First-principles data

DFT (PBEsol) predicts that monoclinic CsTlTeSe₂(010) (C2/m, no. 12) (t_film = 5.4 Å) has an E_vac − E_CBM of 2.7 eV.
r2SCAN meta-GGA predicts that a neutral Cu interstitial in orthorhombic RbCu₂Br₃ (Cmcm, no. 63) (24-atom supercell) has a displacement d_max of the most displaced host atom of 0.967 Å.
vdW-DF-cx predicts that tetragonal ScPdAg(110) (I4mm, no. 107) (t_film = 9.7 Å) has a work function φ of 4.0 eV.
SevenNet-l3i5 (machine-learned potential) predicts that orthorhombic Ti₂Co₇(001) (Fmmm, no. 69) (t_film = 17.4 Å) has a γ_surf of 1.9 J m-2.
MS-PBEl gives the (001) surface of Sr3Rh4Zn2 (C2/m) (8.3 Å film) a near-Fermi-level density of states (DOS, window half-width ≈ 0.2 eV) of 1.001 states/eV per atom.
HSE06 hybrid DFT gives the (110) surface of RhPt5 (P4/mmm) (5.8 Å film) a work function φ of 5.7 eV.
HSE06 hybrid DFT predicts that Rh substituting for Ta in M-type GdTaO4 (C2/c) (1 in 4) has a theoretical gap between the highest occupied and lowest unoccupied levels of 1.664 eV, a total spin magnetic moment of the cell of 30 μB and a maximum site-projected spin moment of 6.941 μB.
r2SCAN+rVV10 gives the (110) surface of MgNbZn2 (P4/mmm) (8.3 Å film) (remark: doubtful: it includes the strain energy of another functional's geometry) a γ_surf of 1.6 J m-2.
HISS predicts that tetragonal Mg₃BN₃(110) (P4/mmm, no. 123) (t_film = 6.5 Å) has a theoretical electronic band gap of 2.1 eV.
DFT-LDA predicts that orthorhombic Pd₃Au₂Al(010) (Cmmm, no. 65) (t_film = 6.2 Å) has a work function φ of 5.2 eV.
SevenNet-0 (machine-learned potential) gives a neutral Cu antisite on the Mg site (next to 12 Cu, 1 In and 3 Mg) in monoclinic Mg₃Cu₈In (Cm, no. 8) (36-atom simulation cell, with respect to the elemental phases) an E_form of 0.8 eV.
r2SCAN meta-GGA predicts that monoclinic Cd₂Hg₂S₃Se (Pm, no. 6) has a cell length a of 5.966 Å, a b lattice parameter of 4.219 Å and a c lattice constant of 8.430 Å.